Calculations on monoclinic BaCl4Pu (No. 15) with HSE06 yield a computed VBM–CBM gap of 1.49 eV.

Calculations on monoclinic NpO6PuSr2 (No. 14) with r2SCAN+U yield an E_form of -3.42 eV atom⁻¹.